α-cristobalite SiO2(101) with 4.9 single silanols per nm², band of the antisymmetric C-H stretch of CH3 bonded to N (the lower in wavenumber of 2 such; 6 modes per cell) at the reacting site after the step Ge-O-H* + Hf(NMe2)4 → Ge-O-Hf(NMe2)3* + HNMe2 (earlier: GeCl4 binds at O-H and loses Cl as HCl, then H2O replaces the grafted group's Cl with OH, releasing HCl (three times)), 1.6 nm² cell | rev-vdW-DF2 (remark: such values missed their lab check in r2SCAN+rVV10; the product may have lower forms) | intensity-weighted band center in the harmonic approximation 2892 cm-1